DFT results

Ca$_{3}$Ir$_{4}$Ge$_{13}$ (Pm$\bar{3}$n, no. 223) by DFT (r2SCAN) -> nearest-neighbour Ir–Ge distance 2.50 angstrom, nearest-neighbour Ge–Ge distance 2.56 angstrom, nearest-neighbour Ca–Ge distance 3.19 angstrom
BaYAg$_{2}$ (P4/mmm, no. 123) by DFT (r2SCAN) -> nearest-neighbour Ag–Ag distance 3.04 angstrom, nearest-neighbour Y–Ag distance 3.09 angstrom, nearest-neighbour Ba–Ag distance 3.59 angstrom
Rb$_{7}$CuAu$_{4}$O$_{2}$ (Immm, no. 71) by DFT (r2SCAN) -> nearest-neighbour Cu–O distance 1.80 angstrom, nearest-neighbour Rb–O distance 2.74 angstrom, nearest-neighbour Rb–Au distance 3.47 angstrom
MgTaOsAl (F$\bar{4}$3m, no. 216) by DFT (r2SCAN) -> nearest-neighbour Mg–Al distance 2.72 angstrom, nearest-neighbour Mg–Ta distance 2.72 angstrom, nearest-neighbour Ta–Os distance 2.72 angstrom